Computed values

At the DFT-PBE level, Al1 B1 Ga1 P3 (P3m1, No. 156) (remark: doubtful) shows a conduction-band effective mass of 0.24 m₀.

At the DFT-r2SCAN level, Tl2SiBrI5 (I4mm) shows a conduction-band effective mass of 0.23 m₀.